First-principles data

Zn-substituted Pbca ZrO2 (antipolar orthorhombic), Zn/(all cations) = 3.12%, compensating O vacancy site fraction = 1.56%, polar-phase (111) in-plane lattice, ε_∥ = -2%, this phase in its lowest-energy epitaxial orientation, single quasirandom Zr31ZnO63 supercell by r2SCAN+rVV10 => effective coordination number of Zn 5.6, mean bond length of Zn 2.118 Å, effective coordination number of Zr 6.7, mean bond length of Zr 2.134 Å, effective coordination number of O 3.4, mean bond length of O 2.132 Å
wurtzite ZnO with Cd on 8.33% of the cation sites, (0001) film at 0% biaxial strain, one quasi-random Zn44Cd4O48 cell by r2SCAN+rVV10 => effective coordination number of Zn 4.0, mean bond length of Zn 1.969 Å, effective coordination number of Cd 4.0, mean bond length of Cd 2.166 Å, effective coordination number of O 3.9, mean bond length of O 1.978 Å
Li-Al codoped zincblende ZnO with 25% and 25% of the cations replaced, respectively, stress-free, Zn24Li12Al12O48 SQS supercell, one configuration by r2SCAN+rVV10 => effective coordination number of Zn 3.7, mean bond length of Zn 1.951 Å, effective coordination number of Al 3.9, mean bond length of Al 1.777 Å, effective coordination number of Li 3.7, mean bond length of Li 1.925 Å
ZnO in the layered hexagonal phase constrained to stay flat, with S replacing 2.08% of the anions, fully relaxed Zn48O47S supercell by r2SCAN+rVV10 => effective coordination number of Zn 4.3, mean bond length of Zn 2.024 Å, effective coordination number of O 4.3, mean bond length of O 2.022 Å, effective coordination number of S 4.8, mean bond length of S 2.274 Å
perovskite (BaTiO3)_8 containing 1 substitutional Zn at Ba positions, P4mm structure at its equilibrium lattice parameters by r2SCAN+rVV10 (remark: not checked against measurements) => effective coordination number of Zn 4, largest displacement of Zn from its ideal site 1.25 Å, mean bond length of Ti 1.937 Å, shortest bond of Ti 1.789 Å, effective coordination number of Ti 5, largest displacement of Ti from its ideal site 0.29 Å
ZnO (wurtzite), Co content 25% of cation sites, stress-free, Zn36Co12O48 SQS supercell, one configuration by r2SCAN+rVV10 (remark: an electronic state is unsure) => effective coordination number of Zn 4.0, mean bond length of Zn 1.965 Å, effective coordination number of Co 4.0, mean bond length of Co 1.969 Å, effective coordination number of O 4.0, mean bond length of O 1.966 Å
layered hexagonal ZnS alloyed with Mg (25% of the cation sublattice), flat layers imposed, stress-free, Zn36Mg12S48 SQS supercell, one configuration by r2SCAN+rVV10 => effective coordination number of Zn 3.5, mean bond length of Zn 2.328 Å, effective coordination number of Mg 4.4, mean bond length of Mg 2.484 Å, effective coordination number of S 3.7, mean bond length of S 2.363 Å
zinc-blende ZnO doped with 4.17% Na on the cation sublattice and compensated by 2.08% vacancies on the O sublattice, stress-free, Zn46Na2O47 SQS supercell, one configuration by r2SCAN+rVV10 => effective coordination number of Zn 3.9, mean bond length of Zn 1.961 Å, effective coordination number of Na 3.5, mean bond length of Na 2.183 Å, effective coordination number of O 3.9, mean bond length of O 1.964 Å